First-principles data

| formula | space group | theory | remark | result |
|---|---|---|---|---|
| In2Ga2BAs5 | I-4m2 | DFT-r2SCAN | without LO-TO splitting | highest-frequency Γ mode without LO–TO splitting 551 1/cm |
| rhombohedral LaNiZnGa | R3m, No. 160 | DFT-r2SCAN | - | in-plane ρλ product 11.38 10⁻¹⁶ Ω m²; ρ0λ along c 15.89 10⁻¹⁶ Ω m² |
| orthorhombic NbAl5 | Amm2, No. 38 | DFT-HSE06 | - | calculated energy band gap 0.0 eV |
| tetragonal Ba4PBiO | I4mm, No. 107 | vdW-DF-cx | - | conduction-band effective mass 0.19 m0 |